Calculated properties

Within LDA on r2SCAN+rVV10 geometries, a shorted metal-ferroelectric-metal structure of Pca2_1 Hf$_{0.5}$Zr$_{0.5}$O$_2$(001) with Ti-terminated TiN(111) as top and bottom electrodes (8 cation planes thick, ordered alloy, rock-salt TiN strained to fit the film, abrupt single-domain model, polarization counted from cubic fluorite, with 1/6 O removed for each outermost cation at its top interface, at the top electrode) (remark: the same calculation in r2SCAN+rVV10 missed its lab check; a band edge is near the Fermi level in r2SCAN+rVV10, so carriers may spill into the film; electrons in the film probably pin an interface's barrier; includes any change in the interface's bonding) is found to have a change in the electron barrier on polarization switching (pointing away from the electrode minus toward it) of 0.44 eV.
Within PBEsol on r2SCAN+rVV10 geometries, a shorted Al$_{0.86}$Sc$_{0.14}$N thin-film capacitor (wurtzite structure, (0001) orientation) with WN(0001) electrodes terminated by tungsten (8-cation-layer monodomain film, minority cations ordered in zigzag chains, sharp interfaces, NiAs-structure WN electrodes strained to the film lattice) (remark: the same calculation in r2SCAN+rVV10 missed its lab check; includes any change in the interface's bonding) is found to have a change in the electron barrier on polarization switching (pointing away from the electrode minus toward it) of -0.70 eV.
Within PBEsol on r2SCAN+rVV10 geometries, a short-circuited Mo(110)/wurtzite Al$_{0.67}$Sc$_{0.33}$N(0001)/Mo(110) capacitor (8 cation planes thick, ordered alloy with zigzag chains of the rarer cation, bcc Mo strained to fit the film, single domain, with Ga in place of all the outermost cations at its top interface, at the top electrode) (remark: the same calculation in r2SCAN+rVV10 missed its lab check; an interface reacted; includes any change in the interface's bonding) is found to have a change in the electron barrier on polarization switching (pointing away from the electrode minus toward it) of -1.26 eV.
Within PBEsol with a finer k-mesh on r2SCAN+rVV10 geometries, a shorted metal-ferroelectric-metal structure of Pca2_1 HfO$_2$(001) with Mo(110) as top and bottom electrodes (8 cation planes thick, bcc Mo strained to fit the film, abrupt single-domain model, polarization counted from cubic fluorite, with 1/2 N added for each outermost cation at its top interface, at the bottom electrode) (remark: the same calculation in r2SCAN+rVV10 missed its lab check; includes any change in the interface's bonding) is found to have a change in the electron barrier on polarization switching (pointing away from the electrode minus toward it) of -0.47 eV.
an MFM capacitor at 0 V (ferroelectric: Pca21 Hf$_{0.5}$Zr$_{0.5}$O$_2$ (111), both electrodes: Ir (111)) (6 cation planes thick, ordered alloy, fcc Ir strained to fit the film, abrupt single-domain model, polarization counted from cubic fluorite, with 1/2 N added for each outermost cation at its top interface, at the top electrode) was studied in RPBE on r2SCAN+rVV10 geometries (remark: the same calculation in r2SCAN+rVV10 missed its lab check; includes any change in the interface's bonding), where its change in the electron barrier on polarization switching (pointing away from the electrode minus toward it) equals 0.48 eV.
a shorted metal-ferroelectric-metal structure of Pca2_1 Hf$_{0.5}$Zr$_{0.5}$O$_2$(001) with W(110) as top and bottom electrodes (8 cation planes thick, ordered alloy, bcc W strained to fit the film, abrupt single-domain model, polarization counted from cubic fluorite, with Ta in place of the metal of the electrode's first plane at its top interface, at the top electrode) was studied in TASK on r2SCAN+rVV10 geometries (remark: the same calculation in r2SCAN+rVV10 missed its lab check; includes any change in the interface's bonding), where its change in the electron barrier on polarization switching (pointing away from the electrode minus toward it) equals -0.04 eV.
Within PBEsol with a finer k-mesh on r2SCAN+rVV10 geometries, a shorted capacitor of tetragonal (P4mm) PbTiO3 (001) between Ni-ended NiAl(001) electrodes (16 cation planes thick, ending in TiO2 below and PbO above, CsCl-type NiAl strained to fit the film, abrupt single-domain model, at the top electrode) (remark: the same calculation in r2SCAN+rVV10 missed its lab check; carriers spilled into the film in r2SCAN+rVV10, so barriers and fields reflect a pinned band edge, not the interface; includes any change in the interface's bonding) is found to have a change in the electron barrier on polarization switching (pointing away from the electrode minus toward it) of 0.43 eV.
Within PBEsol on r2SCAN+rVV10 geometries, a metal-ferroelectric-metal stack of (001)-oriented Pca2_1 Hf$_{0.5}$Zr$_{0.5}$O$_2$ and Si-terminated CoSi$_2$(001) at zero bias (8 cation planes thick, ordered alloy, fluorite-type CoSi2 strained to fit the film, abrupt single-domain model, polarization counted from cubic fluorite, with 1 O removed for each outermost cation at its top interface, at the bottom electrode) (remark: the same calculation in r2SCAN+rVV10 missed its lab check; the electrode is strained by up to 5.1%; electrons in the film probably pin an interface's barrier; includes any change in the interface's bonding) is found to have a change in the electron barrier on polarization switching (pointing away from the electrode minus toward it) of -0.32 eV.
a Pca2_1 Hf$_{0.5}$Zr$_{0.5}$O$_2$(001) ferroelectric capacitor with RuAl(110) top and bottom electrodes in short circuit (8 cation planes thick, ordered alloy, CsCl-type RuAl strained to fit the film, abrupt single-domain model, polarization counted from cubic fluorite, with 1 O removed for each outermost cation at its top interface, at the top electrode) was studied in PBEsol on r2SCAN+rVV10 geometries (remark: the same calculation in r2SCAN+rVV10 missed its lab check; a band edge may be pinned at the Fermi level; includes any change in the interface's bonding), where its change in the electron barrier on polarization switching (pointing away from the electrode minus toward it) equals 0.98 eV.
a metal–ferroelectric–metal stack (P4mm PbZr$_{0.5}$Ti$_{0.5}$O$_3$ (001) film, CoAl (001) electrodes with Co termination, short-circuited) (16 cation planes thick, ending in (Zr,Ti)O2 below and PbO above, ordered alloy, CsCl-type CoAl strained to fit the film, abrupt single-domain model, at the bottom electrode) was studied in PBEsol on r2SCAN+rVV10 geometries (remark: the same calculation in r2SCAN+rVV10 missed its lab check; sensitive to spin; a band edge is near the Fermi level in r2SCAN+rVV10, so carriers may spill into the film; includes any change in the interface's bonding), where its change in the electron barrier on polarization switching (pointing away from the electrode minus toward it) equals 1.10 eV.
a shorted capacitor of polar (Pca21) Hf0.5Zr0.5O2 (001) between O-ended RuO2(100) electrodes (8 cation planes thick, ordered alloy, rutile RuO2 strained to fit the film, abrupt single-domain model, polarization counted from cubic fluorite, with 1/2 O added for each outermost cation at its top interface, at the top electrode) was studied in PBEsol on r2SCAN+rVV10 geometries (remark: the same calculation in r2SCAN+rVV10 missed its lab check; sensitive to spin; includes any change in the interface's bonding), where its change in the electron barrier on polarization switching (pointing away from the electrode minus toward it) equals 0.00 eV.
a shorted capacitor of wurtzite Al0.67Sc0.33N (0001) between Ti-ended TiN(111) electrodes (8 cation planes thick, ordered alloy with zigzag chains of the rarer cation, rock-salt TiN strained to fit the film, abrupt single-domain model, with Pt in place of the metal of the electrode's first plane at its top interface, at the bottom electrode) was studied in PBEsol on r2SCAN+rVV10 geometries (remark: the same calculation in r2SCAN+rVV10 missed its lab check; the electrode is strained by up to 5.6%; an electrode reconstructed; includes any change in the interface's bonding), where its change in the electron barrier on polarization switching (pointing away from the electrode minus toward it) equals -0.90 eV.